First-principles data

CuAsF4 [R-3m], on the lattice of CuSbF4
functional: r2SCAN
remark: doubtful
harmonic average of the effective mass of holes over crystal directions: 6.722 mₑ

GeCuPF [P4/mmm]
functional: PBEsol
computed energy gap: 0.00 eV

Fe2ScLiO4 [P4/mmm]
functional: PBE
atomic volume: 10.2 Å^3/atom

MoWTe4 [P-6m2]
functional: r2SCAN+rVV10
remark: doubtful
harmonic average of the effective mass of holes over crystal directions: 0.544 mₑ

InSc3N4 [Pmmm], shear strain of +1.5% between the [100] and [010] directions
functional: PBE
remark: without LO-TO splitting
highest Γ-point phonon frequency: 578 1/cm

PbCsBrCl2 perovskite [P4/mmm], +0.75% strain applied along the [001] axis
functional: PET-MAD-S 1.6 (machine-learned potential)
atomic volume: 38.5 Å^3/atom

InSbTe3 [C2/m], on the lattice of BiSbTe3
functional: PBE+D3(BJ)
computed energy gap: 0.00 eV

ReMo2S3Se3, 2D slab, in-plane εxx = εyy = -1.5%
functional: LDA+SOC
remark: doubtful
WF: 4.32 eV

Al6PAs3Sb2 [Pmm2], -1.2% strain applied along the [010] axis
functional: HSE06@PBE
computed energy gap: 1.38 eV

Mg3SSeTe [Imm2]
functional: PBE
atomic volume: 28.4 Å^3/atom

Ag3Co [Pmm2], +3% strain applied along the [100] axis
functional: EAM (force field)
atomic volume: 15.9 Å^3/atom

VNF [Cmmm]
functional: MACE-MPA-0 (machine-learned potential)
remark: not the ground state; without LO-TO splitting
highest Γ-point phonon frequency: 737 1/cm